Calculated properties

formula, symmetry, system, functional, remark, result
RaMnTeO6, P312, at 2 GPa, AK13, -, net moment 0.3 μB/atom
Ca2NiGa3Al4, P-4m2, -, r2SCAN, -, density 4.009 g/cm³; mean distance to the nearest neighbour 2.661 Å; lattice constant a 4.158 Å; lattice constant c 10.93 Å; mean distance from the Ni site to its 4 nearest neighbours 2.483 Å
C4HClN2S2, P2_1/c, -, PET-OMat-S+D3(BJ) (machine-learned potential), without LO-TO splitting, top optical phonon 3111 cm-1
Hg5MgS3Te3, P3m1, -, r2SCAN, -, bulk modulus 46 GPa
Ni2ZnBr6, P-31m, in the CdNi2Br6 lattice, GW (G₀W₀@HSE06), -, computed band gap 5.3 eV
InCo4Pt, P-6m2, -, MACE-MPA-0 (machine-learned potential), -, energy of formation 0.2 eV/atom
Ta3HfSiC2, Cmcm, -, HSE03, -, computed band gap 0.0 eV
Ta2Cr2C3, C2/m, -, HSE06, -, computed band gap 0.0 eV